DFT results

Pt4Co [No. 87] by LDA => calculated band gap 0.00 eV
Pt2InF8 [C2/m], +3% biaxial strain in the (010) plane by HISS => calculated band gap 0.00 eV
TiSiO4 [No. 119] by r²SCAN+D3(BJ)-ATM => calculated band gap 2.45 eV
CuBO2 [No. 122] by MS0 => calculated band gap 0.93 eV